{"formula": "Be3Zn2SeTe4", "sg": "R3m", "case": "uniaxially strained by -0.75% along [11-20]", "xc": "HSE06 hybrid DFT", "calculated smallest valence-to-conduction band gap at the same k-point [eV]": 2.167}
{"formula": "SrCuAgPbSSe3", "sg": "P1", "xc": "r2SCAN meta-GGA", "calculated smallest valence-to-conduction band gap at the same k-point [eV]": 0.446}
{"formula": "Cd2BeSeTe2", "sg": "Imm2", "xc": "revTPSS", "calculated smallest valence-to-conduction band gap at the same k-point [eV]": 1.054}
{"formula": "Ga2SeS", "sg": "R3m", "case": "-1% biaxial strain in the (0001) plane", "xc": "HSE06+D3(BJ)", "calculated smallest valence-to-conduction band gap at the same k-point [eV]": 2.514}
{"formula": "Pb3SnSe4", "sg": "C2/m", "xc": "HISS", "calculated smallest valence-to-conduction band gap at the same k-point [eV]": 0.545}
{"formula": "ordered Ba0.5Ca0.5As", "sg": "P-6m2", "xc": "MS2", "calculated smallest valence-to-conduction band gap at the same k-point [eV]": 0.761}
{"formula": "CuPt-ordered GaAs0.5P0.5", "sg": "R3m", "experimental value": "GaAs0.5P0.5 (alloy, F-43m): smallest direct gap 2.04 eV (polycrystal, 1e+17 carriers per cm³, 300 K, electroreflectance)", "xc": "DFT-LDA", "calculated smallest valence-to-conduction band gap at the same k-point [eV]": 0.920}
{"formula": "Sr2ZnO2Br2", "sg": "C2/m", "case": "-0.5% (100) biaxial strain", "xc": "r2SCAN meta-GGA", "calculated smallest valence-to-conduction band gap at the same k-point [eV]": 4.443}